Calculated properties

As1 Ga1 In1 P1(0 1 0) surface (space group Pmm2), 6.1 Å thick | r2SCAN meta-GGA | γ$_{surf}$: 0.7 J/m2
Ca1 O6 Ru2 Sr1 (space group Amm2), Cl at the O position (Cl$_\text{O}$) (site 2 of 4), 1/18 substitution | HSE06 hybrid DFT | electronic density of states near the Fermi level (within about 0.4 eV): 0.250 states/eV per atom
AlB2-type TaB$_2$(10$\bar{1}$1) surface, 4.1 Å thick | r²SCAN+SOC | work function: 4.7 eV; vs expt.: TaB2 (P6/mmm): work function = 4.09 eV (298 K)
Au3 In1 Pd1 (space group C2/c), Hg at the In position (Hg$_\text{In}$), 1/6 substitution | r²SCAN+SOC | electronic density of states near the Fermi level (within about 0.4 eV): 0.293 states/eV per atom
YRhSb (space group F-43m), (110) surface, 9.1 Å film | N12 | electronic density of states near the Fermi level (within about 0.2 eV): 0.711 states/eV per atom
Au1 Rh1 Zr1(1 1 0) surface (space group I4mm), 12.1 Å thick | WC (remark: doubtful: it includes the strain energy of another functional's geometry) | γ$_{surf}$: 1.7 J/m2
In6NSb2PAs2 (space group Cm) | r2SCAN meta-GGA | density: 5.685 g/cm^3 | ⟨d$_{NN}$⟩: 2.508 Å | a: 15.95 Å | lattice constant b: 4.242 Å | cell length c: 10.12 Å | ∠(a, c) of the conventional cell: 105.8 °
ilmenite-type MgGeO$_3$ (space group R$\bar{3}$), Er at the Mg position (Er$_\text{Mg}$), 1/8 substitution | DFT (PBEsol) (remark: doubtful) | total spin moment per cell: 2.518 μB | largest local spin magnetic moment μ$_{spin}$: 2.434 μB
At (space group Cmce) | r²SCAN+D3(BJ)-ATM | volume per atom: 46 A^3/atom
Nb2 O6 Ta1 (space group P4$_2$/mnm) | SevenNet-0 (machine-learned potential) | elastic stiffness coefficient c$_{44}$: 58.64 GPa | VRH Poisson's ratio: 0.351
Ga1 In1 Mg2 (space group P4/mmm), neutral In-on-Mg antisite defect (In$_\text{Mg}$), 32-atom simulation cell | rVV10 | electronic density of states near the Fermi level (within about 0.4 eV): 0.393 states/eV per atom
thortveitite-type Sc$_2$Ge$_2$O$_7$ (space group C2/m), Ni at the Ge position (Ni$_\text{Ge}$), 1/8 substitution | r²SCAN+rVV10 | substitution energy E$_{sub}$: 5.0 eV
Au5Ag4Zn4 (space group I4/m) | PET-OMat-S (machine-learned potential) | volume per atom: 17 A^3/atom
FeCo2Ga (space group Fm-3m) | r2SCAN meta-GGA | electronic density of states near the Fermi level (within about 0.2 eV): 0.399 states/eV per atom | average v$_F$: 4.906 10⁵ m/s | spin polarization near E$_F$: -7.75 % | largest local spin magnetic moment μ$_{spin}$: 2.961 μB
thortveitite-type Mn$_2$As$_2$O$_7$(1 1 0) surface, 15.7 Å thick | r2SCAN meta-GGA (remark: not the ground state) | EA: 4.2 eV
Al1 Cu1 Ti2(0 0 1) surface (space group P2$_1$/m), 22.5 Å thick | PET-OMat-S (machine-learned potential) | γ$_{surf}$: 2.1 J/m2